First-principles data

fcc Ir bicrystal with substitutional Th at its Σ5 (210)[001] symmetric tilt boundary, one thorium atom for every 0.17 nm² of grain boundary, elongated normal to it at 0 K with transverse dimensions constrained, 30-site bicrystal of least width 3.9 Å, boundaries separated by 13 Å, strain based on the clean bicrystal's length, positive values tensile
functional: r²SCAN
σnn(ε = 15.75%): 23.6 GPa
σnn(ε = 16.5%): 20.3 GPa
σnn(ε = 18%): 18.2 GPa